DFT results

* (H3O)CdCl3 (Pnma): r2SCAN+rVV10 C44 7.0 GPa, C55 3.9 GPa, C66 11.6 GPa